Simulation summary

r²SCAN gives the (0001) surface of Hf3GeC2 (space group R-3m) a surface energy γ of 2.4 J/m2.

r²SCAN+U predicts that AlVBO5 (space group P21/c) (remark: the magnetic order is undecided) has a maximum local magnetic moment of 0.74 μB, a saturation magnetization of 0.14 T and a magnetic energy difference ΔE = E_other − EFM (lowest-energy other order) of -1 meV per magnetic atom.